Calculated properties

ZrTiSi4 (space group C2/m), (001) surface, 7.2 Å film by PBEsol → surface energy 1.75 J/m2
chalcopyrite GaP0.5As0.5(110), 5.9 Å film by r²SCAN (remark: doubtful: it includes the strain energy of another functional's geometry) → surface energy 0.86 J/m2